Within PBEsol on HSE06 geometries, Au_Ga in InGaZnO₄ (space group #10) (Ga and Zn ordered in rows, charge +1, spin 1/2, about Cs symmetry, nucleus: O with 1 Au at 1.98 Å and 3 In at 2.22 to 2.39 Å, 3.1 Å from the atom with the most spin) is found to have an isotropic ¹⁷O hyperfine coupling a of -1.61 MHz, an axial ¹⁷O hyperfine coupling b (A∥ = a + 2b) of -4.07 MHz, a quadrupole coupling eQVzz/h of ¹⁷O of -7.48 MHz and a net spin on the atom (in its Voronoi cell) of 0.020 electrons.

Within GGA-PBEsol, the band of the Si-O stretch of OH bonded to Si (mixed with the motion of the slab's own bonds; the higher in wavenumber of 2 such; one mode per cell) at the reacting site after the step O-H* + Mo(NtBu)2(NMe2)2 → O-Mo(NtBu)2(NMe2)* + HNMe2 on α-cristobalite SiO2(101) with 4.9 single silanols per nm² (1.6 nm² cell) (remark: the product may have lower forms) is found to have a mean length of the stretching bonds of 1.626 Å.